{"compound": "CdNi2Cl6", "space_group": "P-31m, trigonal", "method": "r2SCAN+U+rVV10", "nearest neighbours (Ni–Cl) [Å]": 2.42, "nearest neighbours (Cd–Cl) [Å]": 2.61}
{"compound": "ScPdCuZn", "space_group": "F-43m, cubic", "method": "DFT (r2SCAN)", "nearest neighbours (Pd–Zn) [Å]": 2.70, "nearest neighbours (Sc–Cu) [Å]": 2.70, "nearest neighbours (Sc–Pd) [Å]": 2.70}
{"compound": "VRu2Be", "space_group": "P4/mmm", "method": "DFT (r2SCAN)", "nearest neighbours (Ru–Be) [Å]": 2.46, "nearest neighbours (V–Ru) [Å]": 2.54}
{"compound": "Y4Bi2TeSe", "space_group": "P2/m, monoclinic", "method": "r2SCAN+rVV10", "nearest neighbours (Y–Se) [Å]": 2.99, "nearest neighbours (Y–Bi) [Å]": 3.05, "nearest neighbours (Y–Te) [Å]": 3.07}
{"compound": "ErBiI6", "space_group": "C2", "method": "r2SCAN+rVV10", "nearest neighbours (Er–I) [Å]": 3.00, "nearest neighbours (Bi–I) [Å]": 3.08}
{"compound": "PbTe", "space_group": "I4/mmm, tetragonal", "method": "r2SCAN+rVV10", "nearest neighbours (Pb–Te) [Å]": 2.98}
{"compound": "CaNi2RhGa4", "space_group": "R-3m", "method": "DFT (r2SCAN)", "nearest neighbours (Ni–Ga) [Å]": 2.43, "nearest neighbours (Rh–Ga) [Å]": 2.55, "nearest neighbours (Ca–Ga) [Å]": 3.07}
{"compound": "Ti2Se3", "space_group": "R-3c, rhombohedral", "method": "DFT (r2SCAN)", "nearest neighbours (Ti–Se) [Å]": 2.57}
{"compound": "CaZrIr4Si4", "space_group": "P4/mmm, tetragonal", "method": "DFT (r2SCAN)", "nearest neighbours (Si–Si) [Å]": 2.32, "nearest neighbours (Ir–Si) [Å]": 2.37, "nearest neighbours (Zr–Si) [Å]": 3.07, "nearest neighbours (Ca–Si) [Å]": 3.10}
{"compound": "IrBi4", "space_group": "I41/a, tetragonal", "method": "r2SCAN+rVV10", "nearest neighbours (Ir–Bi) [Å]": 2.87}
{"compound": "Sc3Ag2In3", "space_group": "P-62m, hexagonal", "method": "DFT (r2SCAN)", "nearest neighbours (Sc–Ag) [Å]": 2.88, "nearest neighbours (Ag–In) [Å]": 2.93}
{"compound": "Ag4IBrCl2", "space_group": "I-4, tetragonal", "method": "r2SCAN+rVV10", "nearest neighbours (Ag–Cl) [Å]": 2.58, "nearest neighbours (Ag–Br) [Å]": 2.69, "nearest neighbours (Ag–I) [Å]": 2.80}
{"compound": "MgPdPtCu", "space_group": "F-43m, cubic", "method": "DFT (r2SCAN)", "nearest neighbours (Mg–Pd) [Å]": 2.64, "nearest neighbours (Mg–Pt) [Å]": 2.64, "nearest neighbours (Pd–Cu) [Å]": 2.64}
{"compound": "RbLiV2O6", "space_group": "C2/c, monoclinic", "method": "DFT (r2SCAN)", "nearest neighbours (V–O) [Å]": 1.64, "nearest neighbours (Li–O) [Å]": 1.93, "nearest neighbours (Rb–O) [Å]": 2.82}
{"compound": "Hf3Zr3GeSb2", "space_group": "P-62m, hexagonal", "method": "DFT (r2SCAN)", "nearest neighbours (Zr–Ge) [Å]": 2.70, "nearest neighbours (Zr–Sb) [Å]": 2.90, "nearest neighbours (Hf–Ge) [Å]": 3.00}
{"compound": "Ca2PtSi", "space_group": "Amm2, orthorhombic", "method": "DFT (r2SCAN)", "nearest neighbours (Pt–Si) [Å]": 2.36, "nearest neighbours (Ca–Si) [Å]": 2.98, "nearest neighbours (Ca–Pt) [Å]": 3.01}
{"compound": "Cs3Rb2PuO6", "space_group": "C2/m, monoclinic", "method": "DFT (r2SCAN)", "nearest neighbours (Pu–O) [Å]": 2.02, "nearest neighbours (Rb–O) [Å]": 2.89, "nearest neighbours (Cs–O) [Å]": 2.91}
{"compound": "RbLiFeSe2", "space_group": "I-4m2", "method": "DFT (r2SCAN)", "nearest neighbours (Fe–Se) [Å]": 2.50, "nearest neighbours (Li–Se) [Å]": 2.50, "nearest neighbours (Rb–Se) [Å]": 3.65}
{"compound": "ZrSnS4", "space_group": "C2/m", "method": "r2SCAN+rVV10", "nearest neighbours (Sn–S) [Å]": 2.56, "nearest neighbours (Zr–S) [Å]": 2.56}
{"compound": "PbZrGeO5", "space_group": "C2/c, monoclinic", "method": "DFT (r2SCAN)", "nearest neighbours (Ge–O) [Å]": 1.75, "nearest neighbours (Zr–O) [Å]": 2.03, "nearest neighbours (Pb–O) [Å]": 2.32}
{"compound": "MgAu6", "space_group": "P4/mmm, tetragonal", "method": "DFT (r2SCAN)", "nearest neighbours (Au–Au) [Å]": 2.82, "nearest neighbours (Mg–Au) [Å]": 2.84}
{"compound": "CdInBr2F", "space_group": "P21/m", "method": "r2SCAN+rVV10", "nearest neighbours (Cd–F) [Å]": 2.29, "nearest neighbours (In–F) [Å]": 2.43, "nearest neighbours (Cd–Br) [Å]": 2.71}
{"compound": "Na2CeSn3Se6", "space_group": "C2/m, monoclinic", "method": "r2SCAN+rVV10", "nearest neighbours (Ce–Se) [Å]": 2.85, "nearest neighbours (Sn–Se) [Å]": 2.90, "nearest neighbours (Na–Se) [Å]": 2.99}
{"compound": "CuAu6", "space_group": "R-3m, rhombohedral", "method": "DFT (r2SCAN)", "nearest neighbours (Cu–Au) [Å]": 2.73, "nearest neighbours (Au–Au) [Å]": 2.74}